DFT results

PBEsol predicts that orthorhombic Ru$_{5}$Al$_{6}$ [Immm] has a formation energy of -0.55 eV per atom.
r²SCAN gives hexagonal YPdHg [P$\bar{6}$2m] a formation energy of -0.77 eV per atom.
mBEEF predicts that monoclinic Al$_{6}$Te$_{2}$S [C2/m] (remark: doubtful: it includes the strain energy of another functional's geometry) has a formation energy of 0.00 eV per atom.
MACE-MPA-0 (machine-learned potential) predicts that orthorhombic GdFeGe$_{2}$ [Cmcm] has a formation energy of -0.49 eV per atom.
LDA predicts that orthorhombic Cr$_{5}$Fe [Cmmm] (remark: doubtful: it includes the strain energy of another functional's geometry) has a formation energy of 0.25 eV per atom.
PBEsol gives tetragonal Pb$_{6}$Si$_{3}$C [I$\bar{4}$m2] a formation energy of 0.55 eV per atom.
LDA predicts that trigonal Ag$_{4}$In$_{3}$Sn$_{2}$Sb [P3m1] (remark: doubtful: it includes the strain energy of another functional's geometry) has a formation energy of 0.02 eV per atom.
MACE-MPA-0 (machine-learned potential) predicts that tetragonal MgSn$_{4}$S$_{5}$ [I4/m] has a formation energy of -0.57 eV per atom.
r²SCAN predicts that orthorhombic ordered YTa$_{0.5}$Nb$_{1.5}$Ge$_{2}$ [C222] has a formation energy of -0.68 eV per atom.
LDA predicts that tetragonal Y$_{2}$TiIr$_{3}$ [P4/mmm] has a formation energy of -0.81 eV per atom.
r²SCAN predicts that monoclinic Cu$_{2}$TiTe$_{3}$ [P2$_{1}$/m] (remark: doubtful: it includes the strain energy of another functional's geometry) has a formation energy of -0.48 eV per atom.
AM05 gives Fe5Al2Si [Fmmm] (remark: doubtful: it includes the strain energy of another functional's geometry) a formation energy of -0.43 eV per atom.
MACE-MPA-0 (machine-learned potential) predicts that rhombohedral Sc$_{4}$PtNi$_{2}$Ga [R$\bar{3}$m] has a formation energy of -0.72 eV per atom.
PET-MAD-S 1.6 (machine-learned potential) gives eta-AuSn$_{4}$ [Ccce] (initial structure: Aea2 (No. 41)) a formation energy of 0.03 eV per atom. Measurements on AuSn4 (phase not stated) find a formation enthalpy of -9.25 kcal/mol (298.15 K).
PET-OMat-S (machine-learned potential) predicts that Os2Ir [C2/m] has a formation energy of 0.06 eV per atom.
optB88-vdW gives tetragonal Mn$_{2}$Fe$_{5}$Zn [I4/mmm] (remark: doubtful: it includes the strain energy of another functional's geometry) a formation energy of 0.04 eV per atom.
MACE-MPA-0 (machine-learned potential) predicts that orthorhombic ordered Zr$_{0.25}$Ti$_{0.75}$N [Cmmm] has a formation energy of -1.72 eV per atom.
PBEsol predicts that rhombohedral Pb$_{2}$CdSnSe$_{4}$ [R3m] has a formation energy of -0.49 eV per atom.
r²SCAN predicts that tetragonal HfTaO$_{4}$ [P4/nmm] has a formation energy of -3.18 eV per atom.
LAK gives trigonal CdHgZn$_{4}$Se$_{6}$ [P3m1] (remark: doubtful: it includes the strain energy of another functional's geometry) a formation energy of -0.71 eV per atom.
rev-vdW-DF2 gives HfSnS4 [C2/m] a formation energy of -1.06 eV per atom.
PET-OMat-S (machine-learned potential) predicts that Zr4MoC4 [I4/m] has a formation energy of -0.73 eV per atom.
LDA predicts that Ag₂IrI₆ [R3̄, rhombohedral] has a formation energy of -0.55 eV per atom.
PBEsol predicts that tetragonal Cs$_{2}$RhF$_{5}$ [P4/mmm] has a formation energy of -2.20 eV per atom.